PBEsol predicts that Hf2ZrCN2 (C2) (Imm2 order) (remark: doubtful: it includes the strain energy of another functional's geometry) has an energy relative to the C2 order of 0.448 meV/atom.
PBE gives Nb4AsP3 (Cc) (Cc order with 50% unlike pairs) an energy relative to the C2 order of -1.290 meV/atom.
PBEsol gives LuScTi2O7 (C2/c) an energy relative to the C2 order of 4.080 meV/atom and a hole mass (harmonic mean over directions) of 1.414 m_e.
MACE-MPA-0 (machine-learned potential) predicts that Mg3Zn5O8 (Cm) has an energy relative to the C2 order of 2.070 meV/atom.